DFT results

With r2SCAN+rVV10, we obtain for CaNdO5V2 (P4/mmm) (remark: doubtful: it includes the strain energy of another functional's geometry) a formation energy per atom of -2.97 eV per atom. Calculations on Al5As3GaP3 (P3m1) with DFT (r2SCAN) yield a formation energy per atom of -0.65 eV per atom. Calculations on ordered PdTeSe0.5S0.5 (P3m1) (ordered P3m1 structure with 25% unlike-atom pairs) with DFT (LDA) yield a formation energy per atom of -0.35 eV per atom. Calculations on NiPd (P-3m1) with DFT-PBEsol yield a formation energy per atom of 0.09 eV per atom. With PBE+U, we obtain for LaLuCr2O6 (Pmc21) a formation energy per atom of -3.20 eV per atom. Calculations on Fe4Ni3Pt (P4/mmm) with DFT-PBEsol yield a formation energy per atom of -0.09 eV per atom. With DFT-PBE, we obtain for BaO6PbSrZr (F-43m) a formation energy per atom of -2.46 eV per atom. With DFT-PBEsol, we obtain for CrPrSe3 (Pm-3m) a formation energy per atom of -0.85 eV per atom.